Within PET-OMat-S (machine-learned potential), CdIrLa [#189] is found to have a C$_{44}$ of 39.55 GPa, a highest Γ-point phonon frequency of the simulation cell of 155.6 cm^-1, a ν$_{H}$ of 0.352, a polycrystalline P-wave velocity of 3.488 km/s, a polycrystalline shear wave velocity of 1.665 km/s and a Debye temperature Θ$_{D}$ from the average sound velocity of 194.9 K.
ordered Hf$_{0.5}$Zr$_{0.5}$ [#166] was studied in PET-OMAD-S (machine-learned potential), where its C$_{44}$ equals 19.33 GPa, its ν$_{H}$ equals 0.403, its polycrystalline P-wave velocity equals 3.446 km/s, its polycrystalline shear wave velocity equals 1.387 km/s and its Debye temperature Θ$_{D}$ from the average sound velocity equals 167.2 K.